[AM05] MoAg2MgSe4 (space group I-4, #82) (remark: not the ground state): highest spin magnetic moment among all atomic sites = 1.368 μB